Simulation summary

With r2SCAN+rVV10, we obtain for the band of the Si-O stretch of OH bonded to Si (mixed with the symmetric Si-O stretch of OH bonded to Si; motion of the slab's own bonds; the 3rd highest in wavenumber of 3 such; one mode per cell) at the reacting site after the step O-H* + SiMe3Cl → O-SiMe3* + HCl on amorphous SiO2 with 4.1 OH per nm² (1.5 nm² cell) (remark: one small patch, and a learned potential made the glass; the product may have lower forms) an avg. bond length (stretching bonds) of 1.631 Å, a Cartesian interatomic force constant along the bond of 26.0 eV/Å² and a participation of the named motion in the band of 38 %.